DFT results

compound  system  theory  remark  E_pot relative to the resting slab plus the isolated projectile [eV]
Si(100)-(2×1):Br with one Br per dimer Si atom  one impact of a neutral 5 eV Cl atom, normal incidence, b(Br) = 0.93 Å and b(Si) = 0.70 Å, with Br 2.1 Å above the top and Si at it, Ts = 0 K, taken at maximum projectile force  r²SCAN+rVV10 on r²SCAN geometries  not checked against measurements; one trajectory, not a mean  2.56
rearranged form of amorphous Al2O3 with F  one impact of a neutral 50 eV Ar atom, incident along the normal, aimed at a point 0.1 Å from the highest Al atom, on a line that passes 0.84 Å from F 1.3 Å above the top and 0.10 Å from Al at the top, slab at 0 K, at the moment of the greatest force on the projectile  r²SCAN+rVV10 on r²SCAN geometries  not checked against measurements; one trajectory, not a mean; a learned potential made the glass  11.46
β-Si3N4(0001) slab functionalized with 6.0 NH2 and 6.0 NH per square nanometre, onto which 5.3 HCl per square nanometre were added  one impact of a neutral 25 eV Ar atom, incident along the normal, on a line that passes 1.56 Å from Cl 2.5 Å above the top and 0.60 Å from H 0.7 Å above the top, slab at 0 K, at the moment of the greatest force on the projectile  RPBE on r²SCAN geometries  not checked against measurements; one trajectory, not a mean  12.79
unpassivated a-InGaZnO4  one impact of a neutral 25 eV Cl atom, perpendicular impact, aimed 0.86 Å laterally from an O atom 2.0 Å beneath the top and 1.02 Å from a Zn atom 2.0 Å beneath the top, 0 K slab, at the instant of greatest force on the projectile  r²SCAN+rVV10 on r²SCAN geometries  not checked against measurements; one trajectory, not a mean; a learned potential made the glass  12.03
α-quartz SiO2(0001) with 9.7 geminal silanols per nm², after 9.7 exchanges per nm² of OH for Cl  one impact of a neutral 25 eV Ar atom, incident along the normal, on a line that passes 1.93 Å from Cl 0.7 Å above the top and 0.54 Å from O 1.4 Å below the top, slab at 0 K, at the moment of the greatest force on the projectile  RPBE on r²SCAN geometries  not checked against measurements; one trajectory, not a mean  11.61
bare Cu(111) plus 9.1 Cl/nm²  one impact of a neutral 15 eV Ar atom, incident along the normal, aimed at a point 0.1 Å from the highest atom, which is Cl, on a line that passes 0.11 Å from Cl 1.6 Å above the top and 1.10 Å from Cu 0.4 Å below the top, slab at 0 K, at the moment of the greatest force on the projectile  RPBE on r²SCAN geometries  not checked against measurements; one trajectory, not a mean  8.27
initially bare W(110), after adding 14.2 F per nm²  one impact of a neutral 15 eV Ar atom, incident along the normal, aimed at a point 0.1 Å from the highest atom, which is F, on a line that passes 0.08 Å from F 1.6 Å above the top and 1.37 Å from W at the top, slab at 0 K, at the moment of the greatest force on the projectile  DFT-r2SCAN  not checked against measurements; one trajectory, not a mean  6.45
single-layer MoS2 nanosheet  one impact of a neutral 25 eV Cl atom, normal incidence, impact parameters 1.44 Å and 1.89 Å to two topmost S atoms, T = 0 K, at maximum force on the projectile  PBEsol on r²SCAN geometries  not checked against measurements; one trajectory, not a mean  8.73